Computed values

We ran r²SCAN on monoclinic LaYAg2W4O16 (C2) (remark: doubtful) and found that its electron effective mass is 1.45 electron masses.
When rhombohedral indium aluminum oxide (InAlO3) (R32) is calculated with vdW-DF-cx, the electron effective mass is 0.24 electron masses.
When ScInGa2O6 (R3) is calculated with GGA-PBEsol, the electron effective mass is 0.29 electron masses.
We ran mBJ on monoclinic Lu4Ag2LiCuS8 (Cm) (remark: doubtful) and found that its electron effective mass is 1.02 electron masses.
We ran GGA-PBE on monoclinic AlInB10As12 (Cm) (remark: doubtful: the gap is so narrow that the bands may be inverted) and found that its electron effective mass is 0.31 electron masses.
We ran DFT-LDA on BaCaZr2O6 (Fm-3m) and found that its electron effective mass is 0.51 electron masses.
We ran r²SCAN+D3(BJ) on an atomically thin sheet of monoclinic SnPtS2Se2 (P2/m) (2 ML) and found that its electron effective mass is 0.56 electron masses.
We ran r²SCAN on monoclinic scandium aluminum indium nitride (ScAl4InN6) (C2/m) and found that its electron effective mass is 0.60 electron masses.
We ran r²SCAN on orthorhombic tungsten molybdenum telluride (WMoTe4) (Pmma) (remark: doubtful) and found that its electron effective mass is 0.49 electron masses.
We ran GGA-PBE on Al2InGaO6 (R3) and found that its electron effective mass is 0.30 electron masses.
When orthorhombic AgBiOCl2 (Cmcm) is calculated with rev-vdW-DF2 (remark: doubtful: differences from other cells or methods may come from unequal k-meshes, smearings or other settings), the electron effective mass is 0.44 electron masses.
When trigonal calcium magnesium telluride (CaMgTe2) (P3m1) is calculated with AM05, the electron effective mass is 0.22 electron masses.
We ran DFT-LDA on 6R-PbI2 (R-3m) and found that its electron effective mass is 0.31 electron masses.
We ran GGA-PBEsol on monoclinic AlInB4N6 (Cm) and found that its electron effective mass is 0.52 electron masses.
We ran r²SCAN on monoclinic gallium aluminum antimonide (Ga5AlSb6) (Cm) (remark: doubtful: the gap is so narrow that the bands may be inverted) and found that its electron effective mass is 0.02 electron masses.
When cubic Cd4H5F3 (P-43m) is calculated with GGA-PBEsol, the electron effective mass is 0.30 electron masses.
When monoclinic HgMgZn4S4Se2 (Cm) is calculated with r²SCAN+D4, the electron effective mass is 0.17 electron masses.
When monoclinic lanthanum yttrium niobium oxide (LaYNb2O8) (C2) is calculated with GGA-PBEsol (remark: doubtful), the electron effective mass is 1.26 electron masses.
We ran r²SCAN+rVV10 on monoclinic indium gallium aluminum nitride (InGaAlN3) (Cm) and found that its electron effective mass is 0.18 electron masses.
When a sheet of Bi2Sb2SeTe5 (Pm) (1 layer) is calculated with DFT-LDA, the electron effective mass is 0.10 electron masses.
When trigonal potassium sodium antimonide (KNa5Sb2) (P3m1) is calculated with r²SCAN, the electron effective mass is 0.13 electron masses.
We ran PBE+D3(BJ) on trigonal indium gallium aluminum phosphide (In2GaAl3P6) (P31m) (remark: doubtful) and found that its electron effective mass is 0.35 electron masses.
When rhombohedral SnSiC2 (R3m) is calculated with GGA-PBE, the electron effective mass is 0.32 electron masses.
We ran GGA-PBE on orthorhombic Y2Sc3AlIn2N8 (Pmm2) and found that its electron effective mass is 0.34 electron masses.
We ran GGA-PBEsol on Sr3Sc2S6 (I4/mmm) and found that its electron effective mass is 0.95 electron masses.
When orthorhombic Zr2SnGeO8 (Immm) is calculated with SCAN, the electron effective mass is 0.40 electron masses.
We ran rev-vdW-DF2 on orthorhombic tungsten molybdenum oxide (WMoO6) (Pmc2_1) and found that its electron effective mass is 0.80 electron masses.
We ran DFT-LDA on monoclinic Sn4S5Se3 (Pm) (remark: doubtful) and found that its electron effective mass is 0.45 electron masses.
When monoclinic sodium scandium zinc nitride (NaScZn4N4) (P2/m) is calculated with GGA-PBEsol, the electron effective mass is 0.14 electron masses.
We ran r²SCAN+D3(BJ) on an atomically thin sheet of monoclinic HfSSe (C2/m) (2 ML) and found that its electron effective mass is 0.36 electron masses.
We ran GGA-PBEsol on In3AlO6 (R3) and found that its electron effective mass is 0.21 electron masses.
We ran GLLB-SC on otavite (CdCO3) (R-3c) and found that its electron effective mass is 0.60 electron masses.